PBEsol+DMFT run on HfWNb2C4 (Pmmm) finished: maximum PM-phase persistent d-shell moment = 0.000 μB, largest unscreened (instantaneous) d-shell local moment = 1.653 μB, mass enhancement factor = 1.033
PBEsol+DMFT run on Zr5VAu2 (P-4m2) (remark: not the ground state) finished: maximum PM-phase persistent d-shell moment = 1.681 μB, largest unscreened (instantaneous) d-shell local moment = 2.511 μB, mass enhancement factor = 1.955
PBEsol+DMFT run on YNi2Ge2 (Fmmm) finished: maximum PM-phase persistent d-shell moment = 0.080 μB, largest unscreened (instantaneous) d-shell local moment = 0.986 μB, mass enhancement factor = 1.217
PBEsol+DMFT run on Sr4Mn4Sn3Ge (I4mm) (remark: not the ground state) finished: maximum PM-phase persistent d-shell moment = 3.501 μB, largest unscreened (instantaneous) d-shell local moment = 3.640 μB